{"compound": "CHC on Co/Si-terminated CoSi(100) with 15.4 preadsorbed Si atoms per nm²", "system": "slab cell with a surface area of 1.17 nm²", "method": "optB88-vdW//rev-vdW-DF2", "remark": "the same calculation in rev-vdW-DF2 missed its lab check on clean surfaces; the surface itself rearranges", "formation energy referenced to gas-phase CH4 and H2 [eV]": 2.57, "coverage-induced change in adsorption energy from the clean surface (positive if weaker) [eV]": -0.65}